CsLiMgS2 (cesium lithium magnesium sulfide) [No. 119], (100)-oriented surface, thickness t = 4.2 Å by HSE → calculated band gap 3.80 eV
A15 Mo3Ir, point defect Hf(Mo), Hf doping level: 16.7% by HSE → density of states within about 0.4 eV of the Fermi level 0.751 states/eV per atom
Mg2TaN3 [C2/m], Mo substituting for Ta, 1 in 6 by HSE (remark: doubtful: differences from other cells or methods may come from unequal k-meshes, smearings or other settings) → largest spin moment on one atom 0.548 μB
intermetallic Zr6AgIn [No. 200], point defect V(Zr)^{0}, 32 atoms per supercell by DFT-LDA → density of states within about 0.4 eV of the Fermi level 1.105 states/eV per atom
InSe2 [C2/m] by rVV10 → shear modulus (Hill average) 13.99 GPa, Young's modulus (Hill average) 36.93 GPa, Poisson's ratio (Hill average) 0.320
ordered Pd4Se0.5S0.5 [No. 81] by PET-MAD-S 1.6 (machine-learned potential) → transverse speed of sound in a polycrystal 1.930 km/s, elastic Debye temperature 260.2 K
Co8In [I4/mmm] by GGA-PBEsol → bulk modulus 202 GPa
intermetallic Au4Ag4GaSn [No. 5] by GGA-PBEsol (remark: doubtful: the k-mesh, or the interpolation on it, may be too coarse) → lattice constant a 9.946 Å, lattice constant c 7.331 Å, β of the conventional cell 112.0 °
ZrTaPtGe2 [Cm] by DFT-LDA (remark: doubtful: it includes the strain energy of another functional's geometry) → formation energy -0.61 eV per atom
intermetallic Ti2NbRu6Al3 [No. 12], point defect V(Ru)^{0} (next to 4 Al, 1 Nb and 3 Ti), 24 atoms per supercell by r²SCAN → density of states within about 0.4 eV of the Fermi level 0.586 states/eV per atom
intermetallic Sr3Mg2In9 [No. 12], point defect Ge(In) (8-fold site), 1/18 substitution by r²SCAN+rVV10 → density of states within about 0.4 eV of the Fermi level 0.357 states/eV per atom
Ba2GaSn6 [Fm-3m], Si substituting for Ga, 1 in 4 by GGA-PBEsol → substitution energy 0.72 eV
ZrSnPt2S8 (zirconium tin platinum sulfide) [No. 156], point defect Li(i)^{0}, 36 atoms per supercell by DFT-LDA (remark: doubtful) → net spin moment of the cell 0.038 μB, largest spin moment on one atom 0.005 μB
A15 tungsten, (110)-oriented surface, thickness t = 15.1 Å by EAM (force field) → surface energy 2.02 J/m²; vs measured: W (bcc, Im-3m): mean surface energy = 2.8 J/m²
silicon phosphide (SiP), sheet by vdW-DF3-opt1 → calculated widest gap near the Fermi level 1.571 eV, calculated gap between filled and empty levels 1.571 eV
InGa2Al3As6 [R3], Sn substituting for As (site 3 of 4), 1 in 24 by GGA-PBEsol → calculated widest gap near the Fermi level 0.551 eV, calculated gap between filled and empty levels 0.000 eV
FrHPo [No. 38], (010)-oriented surface, thickness t = 6.2 Å by r²SCAN → surface energy 0.14 J/m²
intermetallic Ag3Al [No. 12], (100)-oriented surface, thickness t = 4.0 Å by DFT-LDA → calculated band gap 0.00 eV
PbCd4Te5 [Imm2], (100) surface, 9.2 Å film by HSE → calculated smallest direct gap 1.943 eV
ZrNb2MoS8 (zirconium niobium molybdenum sulfide) [No. 156], point defect V(S)^{0} (site 6 of 8), 36 atoms per supercell by DFT-LDA (remark: doubtful: the cells may differ in a second way, such as a distortion that only some of them made, so their differences needn't come from the stated change) → density of states within about 0.4 eV of the Fermi level 0.601 states/eV per atom
Ti2InN [R3m], neutral B interstitial, 28-atom cell by r²SCAN → density of states within about 0.4 eV of the Fermi level 0.496 states/eV per atom
PdIn2 [Fm-3m], (111) surface, 11.0 Å film by HISS → work function 4.01 eV
Mn2ZnC (manganese zinc carbide) [No. 160], (11-20)-oriented surface, thickness t = 4.2 Å by GGA-PBEsol → mean distance to the nearest neighbour 2.023 Å, distance between the film's outermost nuclei 2.871 Å, shortest distance between two atoms 1.847 Å
Na2ScSbSeS3 [No. 6] by HSE → calculated band gap 2.02 eV
CaLa3Ti4O12 (calcium lanthanum titanium oxide) [No. 6], point defect V(O)^{0} (site 6 of 8), 40 atoms per supercell by TASK → density of states within about 0.4 eV of the Fermi level 0.404 states/eV per atom
CaZnGe (calcium zinc germanide) [No. 194], (11-20)-oriented surface, thickness t = 4.2 Å by GGA-PBEsol → density of states within about 0.2 eV of the Fermi level 0.270 states/eV per atom
TaNbO5 (tantalum niobium oxide) [No. 5], point defect N(O) (site 2 of 6), N doping level: 10% by SCAN0 → calculated gap between filled and empty levels 2.707 eV, net spin moment of the cell 1 μB, largest spin moment on one atom 0.586 μB
Hf2AgZn2 [P4/mbm], neutral N interstitial, 30-atom cell, from the pure elements by DFT-LDA (remark: doubtful: it includes the strain energy of another functional's geometry) → formation energy -2.82 eV
Rh2Si (rhodium silicide) [No. 62] by GGA-PBEsol → volume 12.9 Å³ per atom
Na2BSO4F3 [No. 2], point defect N(O) (site 2 of 4), N doping level: 12.5% by TASK → net spin moment of the cell 1 μB, largest spin moment on one atom 0.595 μB
Al [P4132], Zn substituting for Al (site 1 of 2), 1 in 40 by r²SCAN-L (remark: doubtful: it includes the strain energy of another functional's geometry) → substitution energy 0.17 eV
intermetallic Fe2Co3, (0001) film, t_film ≈ 8 Å, surface ∥ parent {111}_cubic, outermost Co → Mn by DFT-LDA → work function 3.92 eV